{"formula": "Ti2AlC MAX phase", "sg": "P63/mmc", "case": "Zr substituting for Ti, 1 in 16", "xc": "DFT (PBEsol)", "lattice parameter along the a axis [Å]": 3.055, "unit cell dimension c [Å]": 13.71, "average distance from the impurity site to the 3 nearest atoms [Å]": 2.216, "volumetric strain based on volume per atom [%]": 1.626}
{"formula": "OsPAs", "sg": "#31", "case": "Ge_As defect, substituted fraction x = 1/8", "xc": "DFT (PBE)", "lattice parameter along the a axis [Å]": 2.991, "b-axis length [Å]": 5.324, "unit cell dimension c [Å]": 6.100, "average distance from the impurity site to the 4 nearest atoms [Å]": 2.517, "volumetric strain based on volume per atom [%]": 0.298}
{"formula": "CaFCl", "sg": "#59", "case": "Se_Cl defect, doped with 25% selenium and biaxially strained by +1.2% in the (100) plane", "xc": "DFT (PBE)", "lattice parameter along the a axis [Å]": 3.949, "b-axis length [Å]": 3.952, "unit cell dimension c [Å]": 7.042, "average distance from the impurity site to the 13 nearest atoms [Å]": 3.226, "volumetric strain based on volume per atom [%]": 1.846}
{"formula": "GeSi4C4Sn", "sg": "R3m", "case": "B substituting for C (site 3 of 4), 25% B", "xc": "r2SCAN meta-GGA", "lattice parameter along the a axis [Å]": 3.327, "unit cell dimension c [Å]": 42.98, "average distance from the impurity site to the 4 nearest atoms [Å]": 2.023, "volumetric strain based on volume per atom [%]": 4.738}
{"formula": "Zn2SeTe", "sg": "#160", "case": "+0.5% biaxial epitaxial strain on (0001), i.e. {111} referred to the cubic parent cell", "xc": "DFT (PBEsol)", "lattice parameter along the a axis [Å]": 4.166, "unit cell dimension c [Å]": 20.22}
{"formula": "Rh2Al5", "sg": "P63/mmc", "xc": "DFT (PBEsol)", "lattice parameter along the a axis [Å]": 7.878, "unit cell dimension c [Å]": 7.830, "experiment": "a = 7.893, c = 7.854 Å (D8_11)"}
{"formula": "Al2PSb", "sg": "#160", "case": "Sn_Sb defect, substituted fraction x = 1/7", "xc": "DFT (PBEsol)", "lattice parameter along the a axis [Å]": 4.078, "unit cell dimension c [Å]": 20.46, "average distance from the impurity site to the 4 nearest atoms [Å]": 2.588, "volumetric strain based on volume per atom [%]": -0.287}
{"formula": "InGaSe2", "sg": "#160", "case": "Cd_Ga defect, substituted fraction x = 1/7", "xc": "PBE+D3(BJ)", "lattice parameter along the a axis [Å]": 3.932, "unit cell dimension c [Å]": 23.99, "average distance from the impurity site to the 4 nearest atoms [Å]": 2.683, "volumetric strain based on volume per atom [%]": 0.425}
{"formula": "WMoO4", "sg": "P-6m2", "xc": "PBE+D3(BJ)", "lattice parameter along the a axis [Å]": 2.823, "unit cell dimension c [Å]": 9.999}
{"formula": "ZrTiGe2Si2", "sg": "C2", "case": "Cu substituting for Si (14-fold site), 1 in 12", "xc": "DFT (PBEsol)", "lattice parameter along the a axis [Å]": 5.020, "b-axis length [Å]": 8.559, "unit cell dimension c [Å]": 5.094, "average distance from the impurity site to the 14 nearest atoms [Å]": 2.910, "volumetric strain based on volume per atom [%]": 0.249}
{"formula": "rock salt SrTe", "xc": "DFT (PBEsol)", "lattice parameter along the a axis [Å]": 6.606, "density [g/cm3]": 4.958, "average nearest-neighbor distance [Å]": 3.303, "smallest interatomic separation [Å]": 3.303, "experiment": "a = 6.66 Å (cF8), density 4.83 g/cm³ (rock-salt)"}
{"formula": "TiSe", "case": "(100) thin film, around 10 Å in thickness", "xc": "DFT (PBEsol)", "lattice parameter along the a axis [Å]": 3.409, "b-axis length [Å]": 6.175, "average nearest-neighbor distance [Å]": 2.490, "z_max − z_min of the atomic positions [Å]": 9.820}